Computed values

When In0.3125Al0.6875As0.875Sb0.125/AlAs0.5625Sb0.4375 on InP(110) is calculated with HSE06 with spin–orbit coupling, the electron barrier from the first layer into the second is 0.116 eV, the hole barrier from the first layer into the second is -0.065 eV, the calculated first layer's gap is 1.514 eV and the calculated second layer's gap is 1.565 eV.

When the Fm-3m Co2MnAl(100)/I-42m copper zinc germanium selenide (001) interface is calculated with r2SCAN+rVV10 with HSE06 band edges (remark: this method failed a lab check: a barrier's change between two metals on one substrate), the electron barrier is 0.38 eV and the hole barrier is 0.41 eV.

When Cmcm ScGe2(010) on Pnma Sb2S3(100) is calculated with r2SCAN+rVV10 (remark: this method failed a lab check: work of separation), the work of separation is 1.19 J/m².

When Ba0.5Ca0.5Hf0.25Ti0.75O3/LaScO3 on K0.5Na0.5TaO3(001) is calculated with a dielectric-dependent hybrid with spin–orbit coupling, the hole barrier from the first layer into the second is -0.030 eV, the calculated first layer's gap is 3.618 eV and the calculated second layer's gap is 6.212 eV.